Computed values

Within DFT (r2SCAN), Ta₂CAs (space group R3m) is found to have a shortest Ta–C bond length of 2.21 Å and a shortest Ta–As bond length of 2.65 Å.
VTeSe4 (space group C2/m) was studied in r²SCAN+rVV10, where its shortest V–Se bond length equals 2.55 Å and its shortest Te–Se bond length equals 2.73 Å.